Simulation summary

compound & system & functional & remark & vertical emission energy for radiative hole capture at charge state +2 [eV] & vertical photoionisation energy for hole release from charge state +3 [eV] \\
\hline
monoclinic hafnia & interstitial H atom next to substitutional N on the O site (H$_{\mathrm{i}}$–N$_{\mathrm{O}}$), on the O site with 3 Hf neighbours at a mean 2.08 Å, net spin 1 μB at charge +3 and 0 μB at charge +2, in a metastable form at charge +2 & HISS & one charge is never the lowest (negative U); it has rearranged away from the named sites; the pair isn't bound at some charges; the host also self-traps holes; such values missed their lab check & 0.81 & 3.96 \\